Computed values

HSE06 hybrid DFT predicts that O vacancy with 2 added F atoms near the amorphous SiO2/amorphous InGaZnO4 interface (in the amorphous InGaZnO4, 6.3 Å away from interface 2) (remark: one site in one model; its depth differs with its charge; not checked against measurements) has an EB (positive = exothermic binding) from 2 atomic F, same charge 0 on both sides of the reaction of 9.55 eV.
TASK predicts that the V_N + 2H defect close to the interface of Si3N4 on the polar faces of GaN (interface 1, GaN (0001) (Ga face)/amorphous Si3N4, d = 1.5 Å into the Si3N4) (remark: one site in one model; a metastable level in HSE06; its rebonding leaves an atom further out short of a bond; the same calculation in HSE06 missed its lab check) has a (+1/0) charge transition level above the VBM of GaN of 2.95 eV and a (0/-1) charge transition level above the VBM of GaN of 1.72 eV.
HSE06 on r²SCAN geometries gives tin-doped Ga2O3 in the α (R-3c) phase (Sn on 6.25% of Ga sites, 2.6×10²¹ Sn atoms per cm³) (non-SOC calculation, ordered array of neutral impurities, host at its undoped r2SCAN lattice constants) (remark: not checked against measurements) a Fermi level position above the CBM of 1.791 eV.
r²SCAN on r²SCAN+rVV10 geometries predicts that Br-substituted 2H-MoS2 (P63/mmc, 1.56% of S replaced, N_Br = 5.8×10²⁰ cm⁻³) (bulk van der Waals crystal, ordered neutral dopants, lattice fixed at undoped-host r2SCAN+rVV10 values, m (Cs) site, without spin-orbit coupling) (remark: not checked against measurements; another form is close in energy, and other methods may prefer it) has a M_tot per dopant of 0.99 Bohr magnetons, a Br magnetic moment of 0.06 Bohr magnetons and a mag. moment on the atoms bonded to Br of 0.81 Bohr magnetons.
r²SCAN+rVV10 gives the band of the bend of OH bonded to Si (mixed with the motion of the slab's own bonds; the 2nd highest in wavenumber of 3 such; one mode per cell) at the reacting site after the step O-H* + O-MoCl4* → (O)2MoCl3* + HCl (earlier: MoCl5 binds at O-H and loses Cl as HCl) on a-SiO2 with 4.1 surface OH sites per nm² (A_cell = 1.5 nm²) (remark: not checked against measurements; one small patch, and a learned potential made the glass; the product may have lower forms) an IR band intensity per simulation cell (electric field along the surface normal) of 15 km/mol.
r²SCAN on HSE06 geometries gives the vacancy-strontium pair (VO–SrHf) in ferroelectric orthorhombic hafnia (charge +1, spin 1/2, on the O site with 3 Hf at a mean 2.10 Å, about C1 symmetry, nucleus: Hf with 7 O at 2.09 to 2.24 Å, 3.79 Å from the atom with the most spin) (remark: this charge is never the stable one; the electron may be partly the host's own) a ∫(ρ↑ − ρ↓) dV over the atom's Voronoi cell of -0.001 electrons.
HSE06 hybrid DFT predicts that Hf on Ga's site next to Mg on Ga's site in beta-Ga2O3 (C2/m) (charge +1, spin 1/2, on the Ga site with 6 O at a mean 2.00 Å and the Ga site with 6 O at a mean 2.00 Å, about C1 symmetry, nucleus: O with 3 Ga at 1.85 to 1.93 Å, 2.75 Å from the atom with the most spin) has a p-orbital spin population in the atom's PAW sphere of 0.030 electrons.
rev-vdW-DF2 predicts that the Ta(CH3O)4(NH2)*-to-Ta(CH3OH)(CH3O)3(NH)* step on an ε-TaN(10-11) slab terminated by N atoms has a length of the breaking N-H bond in the transition state of 1.30 Å, an O–H distance in the transition state, forming bond of 1.23 Å, a magnitude of the imaginary vibrational wavenumber at the saddle point, slab kept rigid of 1152 1/cm, a transition-state net Bader charge of the adsorbate of -0.89 e and a zero-point vibrational energy correction to the forward reaction barrier of -0.13 eV.
r2SCAN meta-GGA predicts that a vanadium-for-silicon substitution neighboring a fluorine-for-carbon substitution in 4H-silicon carbide (ground-state structure at each charge state q) (remark: not checked against measurements) has a lowest eigenvalue of the elastic dipole tensor in charge state 0 (positive for lattice expansion) of -1.1 eV, a second-largest principal component of the elastic dipole tensor for charge state 0 (positive if the defect expands the lattice) of 11.2 eV and a largest principal value of the elastic dipole tensor in charge state 0 (positive for lattice expansion) of 29.0 eV.
r2SCAN meta-GGA predicts that an O atom (bonded to 1 In, 2 Ga and 1 Zn; 2.83 Å from the defect) at interstitial H (charge +1; as a hydroxyl; nearest metals Zn at 2.5 Å, In at 2.5 Å, In at 2.8 Å, In at 2.9 Å and Ga at 2.9 Å) in amorphous In-Ga-Zn oxide (In:Ga:Zn = 3:1:2) (remark: such values missed their lab check; a learned potential made the glass) has an oxygen-17 quadrupolar coupling C_Q of 3.18 MHz and a ηQ of 0.87.
DFT (PBEsol) predicts that the band of the C-H stretch of CH3 bonded to N (the higher in wavenumber of 2 such; 2 modes per cell) at the reacting site before the step NMe2* → NMe* + CH3* (earlier: NMe2 is adsorbed alone) on clean Mo(110) (A_cell = 1.1 nm²) (remark: such values missed their lab check in r2SCAN+rVV10) has an intensity-weighted band centre (harmonic) of 2909 1/cm.
B3LYP-D4/C-PCM with no outer waters predicts that [Ir(C6H5N3)(H2O)5]3+ in water (octahedral, singlet, ligand bound by 1 ring N, protonated at ring N; ligand, in any protonation state: benzotriazole) has a highest vibrational wavenumber in the harmonic approximation of 3762 1/cm.
RPBE on rescaled r²SCAN geometries gives interstitial P in Ru2Al3 (I4/mmm) (most stable site, P next to 2 Al and 4 Ru, P taken from PH3 with release of H2) (remark: not checked against measurements) an energy of solution ΔE_sol (ZPE not included) of 2.42 eV and a solution energy including r2SCAN zero-point energy of 2.27 eV.
r2SCAN meta-GGA predicts that a Ga atom (bonded to 4 O; 2.52 Å from the defect) at interstitial H (charge -1; as a hydroxyl; nearest metals Ga at 2.5 Å, In at 2.7 Å, Ga at 2.7 Å, In at 2.9 Å and Ga at 3.1 Å) in amorphous phase of In-Ga-Zn-O with 3:1:1 cation stoichiometry (remark: such values missed their lab check; a learned potential made the glass; it may ionize in a larger cell; metals trap two of the electrons, and in HSE06 such forms are almost never as stable as charge +1; includes a lasting rearrangement of the glass) has a nuclear quadrupole coupling constant C_Q of ⁷¹Ga of -7.3 MHz and a ηQ of 0.48.
rev-vdW-DF2 gives Si3H8 adsorbed on Si-terminated tetragonal WSi2(112) precovered with 12.9 O per nm² (1.24 nm² cell) (remark: the surface itself rearranges; it may split as it lands; may include a further rebuilding of the surface) a maximum Si–H bond distance in the adsorbate of 1.54 Å and a d_Si–Si of the adsorbed species of 2.35 Å.
HSE06 hybrid DFT gives the tin-magnesium pair (SnIn–MgIn) in bixbyite indium(III) oxide (No. 206) (charge +1, spin 1/2, on the In site with 6 O at a mean 2.18 Å and the In site with 6 O at a mean 2.19 Å, about C1 symmetry, nucleus: Sn with 6 O at 2.06 to 2.10 Å, part of the defect, 5.13 Å from the atom with the most spin) a ∫(ρ↑ − ρ↓) dV over the atom's Voronoi cell of 0.000 electrons.
PBEsol on HSE06 geometries predicts that the sulfur-lithium pair (SN–LiGa) in gallium nitride (GaN) (charge +1, spin 1, about Cs symmetry, nucleus: Ga with 4 N at 1.94 to 1.95 Å, 3.53 Å from the atom with the most spin, mean of 2 alike) (remark: the isotropic part lacks core polarization) has a gallium-69 contact hyperfine constant of -8.18 MHz and an axial hyperfine coupling constant b of ⁶⁹Ga (with A∥ = a + 2b) of 0.29 MHz.
r2SCAN meta-GGA predicts that amorphous In-Ga oxide (In:Ga = 1:2) (defect-free) (remark: such values missed their lab check, which had only other elements; a learned potential made the glass) has a site-averaged absolute QCC (C_Q) of In-115, mean across 8 quenched structures of 220 MHz, a mean absolute C_Q(¹¹⁵In), min. of 8 quenched samples of 205 MHz, a mean absolute ¹¹⁵In quadrupolar coupling constant C_Q (maximum of 8 quenched samples) of 240 MHz and a 1σ inter-sample scatter of the mean ¹¹⁵In NQCC magnitude, C_Q, over 8 quenched models of 12 MHz.
ωB97M-V/SMD//B3LYP-D4 with no outer waters predicts that the aqueous conversion of [MoO2(C6H4O2)(C6H5O2)(H2O)]⁻ (distorted octahedral, singlet, ligand bound by 3 phenolic O, protonated at phenolic O) to [MoO(C6H4O2)2(OH)]⁻ (octahedral, singlet, ligand bound by 4 phenolic O) (balanced by liquid water; ligand, in any protonation state: catecholate) (remark: not checked against measurements) has a standard Gibbs free energy change at 25 °C of 12.0 kJ mol⁻¹.
a mean-field microkinetic model on rev-vdW-DF2 (worse than guessing on published processes) gives Ru thermal ALD on Ru(0001) with Ru3(CO)12 as the precursor and CH3CH2OH as the co-reactant (doses: 10 Pa for 2 s then 100 Pa for 10 s, with 5 s purges) (remark: this model missed its lab check; the model has no sink for the precursor's carbon, so any that stays limits growth; unlimited, CVD-like growth from an endless supply of gas, with solid C favoured) a net Ru GPC at 300 °C of 910 atoms/nm² and a net Ru GPC at 400 °C of 11000 atoms/nm².
r²SCAN+rVV10 gives one H2 molecule in amorphous WO3 (at one cell's lowest site, centred 2.89 Å from the nearest atom of the undisturbed glass, closest contact H to O 2.65 Å, at rest) (remark: a learned potential made the glass; its cells are open ones, with large voids) a sum of the net Bader charges of the molecule's atoms of 0.01 e, a bond distance within the molecule of 0.747 Å, a largest shift in position of a host atom of 0.05 Å and a host strain energy of 0.01 eV.
a collision-limit estimate on ωB97M(2)//PBE0-D3(BJ) predicts that the gas-phase reaction [ZnMe(OEt)]2 → 2 ZnMe(OEt) (remark: not checked against measurements) has an upper-bound log10 k(p→∞) at 200 °C, with k in s⁻¹ of 1.5, an upper-bound log10 k(p→∞) at 300 °C, with k in s⁻¹ of 4.5 and an upper-bound log10 k(p→∞) at 400 °C, with k in s⁻¹ of 6.6.
DD-PBE0 predicts that Cl on O's site in amorphous Ga-Zn oxide (Ga:Zn = 2:1) (at an O site originally bonded to Ga at 1.94 Å, Zn at 1.97 Å, Zn at 1.98 Å, Ga at 2.13 Å) (remark: a learned potential made the glass; not checked against measurements; one site in one model) has a ΔE for filling V_O with ½Cl2 (q = 0 → +1, EF = E_CBM, negative if favorable) of -1.32 eV and a ΔE for filling V_O with ½Cl2 (q = +2 → +1, EF = E_CBM, negative if favorable) of -3.14 eV.
r²SCAN-D4//ωB97X-D3(BJ) gives the reactant complex of the gas-phase ligand exchange InF3 + BBr3 → InBrF2 + BBr2F (singlet) (remark: not checked against measurements) a 298 K enthalpy referenced to the isolated reactants of -49.0 kJ mol⁻¹.
r²SCAN with HSE06 band edges + a polaron self-interaction correction gives a scandium-for-boron substitution (ScB) in c-boron nitride (remark: such peaks were too low in GaN) a photoluminescence peak energy for radiative recombination of a conduction-band electron with the defect in charge state +1 of 5.01 eV.
DFT (PBEsol) predicts that Ir migration along the Σ5 (210)[001] symmetric tilt grain boundary in fcc Rh (remark: the same calculation in r2SCAN missed its lab check) has a vacancy-mediated migration barrier of substitutional Ir on Rh sites along [1-20], as an Ir–vacancy pair of 1.49 eV, a migration activation energy Em of interstitial(cy) Ir parallel to [001] of 1.11 eV and a migration activation energy Em of interstitial(cy) Ir parallel to [1-20] of 1.43 eV.
r²SCAN ΔSCF predicts that a random atom in amorphous In-Ga oxide (In:Ga = 1:1) (defect-free) (remark: not checked against measurements; a learned potential made the glass) has an average O 1s binding energy shift of the 7 O atoms coordinated by 3 In, with respect to the O average in the defect-free film of -0.56 eV, an O 1s core-level shift (CLS) from the mean O 1s binding energy of the defect-free film, averaged over the 6 sites with 3 In and 1 Ga nearest neighbours of 0.14 eV, an average O 1s binding energy shift of the 3 O atoms coordinated by 4 In, with respect to the O average in the defect-free film of -0.03 eV and an O 1s core-level shift (CLS) from the mean O 1s binding energy of the defect-free film, averaged over the 17 sites with 1 In and 2 Ga nearest neighbours of 0.15 eV.
r2SCAN meta-GGA gives sulfur trapped by the titanium vacancy in titanium trialuminide (TiAl3) (No. 139) (S coordination: 3 Ti + 9 Al, one Al atom shifted from Al site to Ti site) (remark: not checked against measurements) a vacancy trapping energy of interstitial sulfur neglecting zero-point energy (positive when trapping is favorable) of 2.60 eV and an interstitial S–vacancy binding energy including zero-point energy (positive = attractive) of 2.63 eV.
r2SCAN meta-GGA predicts that a suspended (100)-oriented film, 2.9 nm in thickness, of purple plague (AuAl2) (No. 225) (19 atomic planes, both outermost planes Al, [011] transport at 300 K) (remark: not checked against measurements) has a width-normalized ballistic conductance of 27.4 G₀/nm, a ballistic conductance per unit cross-sectional area of 0.733 ×10¹⁵ S/m², a ballistic G/A as a fraction of the bulk value of 1.03 and a bulk-normalized conductivity (CRTA, same τ as bulk) of 0.866.
r²SCAN+rVV10 on r²SCAN geometries predicts that the recoil ejection of Cl from the surface of Si(110):H (1 H per top Si) + 0.8 HCl/nm² (momentum imparted along the outward normal to Cl lying 0.85 Å below the uppermost atom and held to the surface by 1 Cl-Si bond, 1.25 nm² surface cell at 0 K) (remark: the same calculation in r2SCAN missed its lab check on differences between elements' cohesive energies) has a frozen-geometry removal energy E_rem of neutral Cl of 4.25 eV.
HSE06 on r²SCAN+rVV10 geometries predicts that a free-standing (011) film of 7 cation layers cut from non-polar orthorhombic (Pbcn) ZrO2 (indexed on a 5.0 × 5.6 × 5.2 Å cell, bare) (remark: this method missed its lab check; the Pbcn crystal isn't quite a minimum; it may have no barrier to the lower form; only metastable; the k-mesh can miss a band edge) has an E_vac − E_VBM(bulk) averaged over both surfaces of 7.12 eV.
PBEsol at r²SCAN's lattice gives a silicon-for-indium substitution (SiIn) in CuAu-I ordered GaInAs2 (No. 115) (In and Ga alternating plane by plane along (001) (real alloy close to random), in the +1 charge state, D2d) an average Si–As bond length (4 bonds of the defect Si, 64-site supercell, single k-point) of 2.427 Å.